First-principles data

amorphous InGaZnO4 (cooled at 270 K/ps), Zn atom (neighbours O at 1.91, 1.95 and 2.00 Å; H at 1.69 Å; nearest metal Zn at 3.02 Å; 1.69 Å from the defect) at an O vacancy holding one H (charge -1; as H on metal; the missing O was bonded to 2 In and 2 Zn; nearest metals Zn at 1.7 Å, Zn at 1.9 Å, In at 2.7 Å, In at 2.7 Å and Ga at 3.2 Å) by LAK on r²SCAN geometries (remark: such values missed their lab check; a learned potential made the glass; metals trap two of the electrons, and in HSE06 such forms are almost never as stable as charge +1; includes a lasting rearrangement of the glass) -> ⁶⁷Zn C_Q -16.8 MHz, EFG asymmetry parameter η 0.30